According to r²SCAN on HSE06 geometries, the magnesium–cadmium complex (Mg_Ga–Cd_Ga) in wurtzite gallium mononitride (charge 0, spin 1, about Cs symmetry, nucleus: Ga with 4 N at 1.93 to 1.96 Å, 5.2 Å from the atom with the most spin) has a ⁶⁹Ga quadrupole coupling constant of 7.48 MHz and a site spin magnetisation (Voronoi-cell integration) of -0.002 electrons.